At the r2SCAN meta-GGA level, Mg2SiGeAs4 (I-4, #82) shows a directional harmonic mean hole mass ⟨1/m_h*⟩⁻¹ of 0.250 mₑ.

At the r2SCAN meta-GGA level, Mo4SnPb3O16 (R3, #146) shows an ω_max(Γ) of the simulation cell of 930.6 cm^-1 and a formation energy referenced to the P213 phases of MoSnO4 and MoPbO4 of -2.381 meV atom⁻¹.